formula & system & method & remark & result \\
\hline
amorphous Ga-Zn oxide (Ga:Zn = 1:1) & Zn atom (bonded to 4 O at 1.90 to 2.11 Å), defect-free, quenched sample 6 & r²SCAN with semicore states & such values missed their lab check; a learned potential made the glass & nuclear quadrupole coupling constant C_Q of ⁶⁷Zn -27.5 MHz \\
HfO$_{2}$, tetragonal, S.G. P42/nmc, cation sites 3.12% Ca and 3.12% Mo & zero stress, one Hf$_{30}$CaMoO$_{64}$ special quasirandom structure (SQS) & HSE & not checked against measurements; the tetragonal cell is distorted, and is tetragonal only on average & min(a$_{pc}$, b$_{pc}$, c$_{pc}$) 5.078 Å; intermediate-length cell edge in the pseudocubic setting 5.080 Å; longest pseudocubic lattice constant 5.205 Å \\